Calculated properties

- BeZnSe2 in P-4m2, no. 115, ε = +2% along [001], all other strain components zero: SOGGA elastic strain energy 2.430 meV atom⁻¹, uniaxial stress σ (positive in tension) 2.148 GPa
- Mg2Zn3S4Te in R3m, -0.75% biaxial strain in the (0001) plane: DFT-r2SCAN elastic strain energy 0.964 meV atom⁻¹, half-trace of the in-plane stress tensor (compression negative) -0.924 GPa